Simulation summary

Zr8CuAl2 (space group P4/mmm) was studied in r2SCAN meta-GGA, where its wavelength of the reflectance dip equals 420 nm and its reflectance at the dip equals 51 %.

NiSi2Zr3 (space group Pnma, No. 62) was studied in r2SCAN meta-GGA, where its average Bader volume of Zr equals 15.5 Å3, its average Bader volume of Ni equals 16.1 Å3 and its average Bader volume of Si equals 22.0 Å3.

Within r2SCAN meta-GGA, Co2Nb9S6 (space group P-62m, No. 189) is found to have a maximum spin moment within an atomic sphere of 1.19 μ_B and a stabilization energy of the best altermagnetic state over the best competing magnetic state of -109 meV per magnetic atom.

high-BaO5Si2 was studied in r2SCAN meta-GGA, where its B_0 equals 56 GPa.

Within r2SCAN meta-GGA, Au5Mg2Rh (space group Pbam, No. 55) is found to have an average net Bader charge per Mg atom of 1.64 e, an average net Bader charge per Rh atom of -0.46 e and an average net Bader charge per Au atom of -0.56 e.

Within r2SCAN meta-GGA, AlFe3Ti2 (space group P6_3/mmc, No. 194) is found to have a saturation magnetisation μ_0M_s of 0.51 T and a spin polarization ratio at the Fermi level of 24 %.

CaLu2S4 (space group Pnma, No. 62) was studied in r2SCAN meta-GGA, where its dE_g/dP equals -52.2 meV/GPa, its calculated V(dE_g/dV) equals 3.69 eV, its calculated direct-gap volume deformation potential a_V equals 3.69 eV and its bulk modulus −V(∂P/∂V) equals 70.7 GPa.

AgF6Ir (space group R-3, No. 148) was studied in r2SCAN meta-GGA, where its B_0 equals 20 GPa.

Ca2Cu4Ge3Pt (space group P-4m2, No. 115) was studied in r2SCAN meta-GGA, where its number of 5d electrons per platinum atom in filled states equals 9.2, its occupied Pt 5d band center relative to the Fermi level equals -3.19 eV, its number of 3d electrons per copper atom in filled states equals 9.7, its occupied Cu 3d band center relative to the Fermi level equals -3.32 eV, its number of 4s electrons per germanium atom in filled states equals 1.6 and its occupied Ge 4s band center relative to the Fermi level equals -8.78 eV.

CaCuY2 (space group P4/mmm, No. 123) was studied in r2SCAN meta-GGA, where its calculated energy gap equals 0.00 eV.

Within r2SCAN meta-GGA, CaMgZnAl (space group F-43m) is found to have a number of 3d electrons per zinc atom in filled states of 10, an occupied Zn 3d band center relative to the Fermi level of -7.43 eV, a number of 3p electrons per aluminum atom in filled states of 3.4 and an occupied Al 3p band center relative to the Fermi level of -1.95 eV.

Within r2SCAN meta-GGA, MgZn3 (space group P63/mmc) is found to have a reflectivity for light of wavelength 450 nm of 75 %, a reflectivity for light of wavelength 550 nm of 70 %, a reflectivity for light of wavelength 633 nm of 70 % and a reflectivity for light of wavelength 650 nm of 70 %.

Within r2SCAN+rVV10 shifted to the HSE06 gap, Ca2Cl8NaPb (space group P2/m, No. 10) is found to have a long-wavelength refractive index of 2.22, a high-frequency dielectric constant ε_∞ of 4.93, a n(589 nm) of 1.66, a birefringence Δn at long wavelengths of 0.329, a birefringence (λ = 589 nm) of 0.256 and a direct optical absorption onset E_onset at 1 μm⁻¹ of 0.89 eV.

Pt2RhY3 (space group Cmmm, No. 65) was studied in r2SCAN meta-GGA, where its average net Bader charge per Y atom equals 1.71 e, its average net Bader charge per Rh atom equals -1.58 e and its average net Bader charge per Pt atom equals -1.77 e.

CuK2S4V (space group Fddd, No. 70) was studied in r2SCAN+rVV10, where its conduction-band effective mass equals 2.90 m₀.

Within r2SCAN+U, Fr2CuCr4O14·2H2O (space group P-1, No. 2) is found to have a first-neighbor distance r(O–H) of 0.98 Å, a first-neighbor distance r(Cr–O) of 1.58 Å, a first-neighbor distance r(Cu–O) of 1.92 Å and a first-neighbor distance r(Fr–O) of 3.06 Å.

Within r2SCAN+U, AlBa2O6W (space group I4/mmm, No. 139) is found to have a magnetic moment per atom of 0.00 Bohr magnetons per atom.

AuCaGaMg (space group C2/m, No. 12) was studied in r2SCAN meta-GGA, where its ε_2 at 3 eV excluding the intraband (Drude) term equals 10 and its ε_2 at 5 eV excluding the intraband (Drude) term equals 4.1.

Within r2SCAN meta-GGA, CaCuO12P3Ti (space group R3c, No. 161) is found to have an elastic constant C11 of 212 GPa, an elastic constant C12 of 88.5 GPa, an elastic constant C13 of 94.0 GPa, an elastic constant C33 of 209 GPa, an elastic constant C44 of 60.8 GPa and an elastic constant C14 of -5.1 GPa.

Within r2SCAN meta-GGA, GeIn3Pt4Sr2 (space group P-4m2, No. 115) is found to have a number of 4s electrons per germanium atom in filled states of 1.6, an occupied Ge 4s band center relative to the Fermi level of -8.57 eV, a number of 4p electrons per germanium atom in filled states of 2.9 and an occupied Ge 4p band center relative to the Fermi level of -3.14 eV.

Within HSE06 hybrid DFT, ZnGaCrO4 (space group Imma) is found to have a calculated smallest direct gap of 4.44 eV.

Cs3PSe4 (space group Pnma, No. 62) was studied in r2SCAN+rVV10, where its first-neighbor distance r(P–Se) equals 2.20 Å and its first-neighbor distance r(Cs–Se) equals 3.53 Å.

Rb2AsO3F (space group Pnma) was studied in r2SCAN meta-GGA, where its cell volume per atom equals 19.7 Å³/atom.

LaIrAsO (space group P4/nmm) was studied in r2SCAN meta-GGA, where its density of states at the Fermi level equals 0.28 per eV per atom.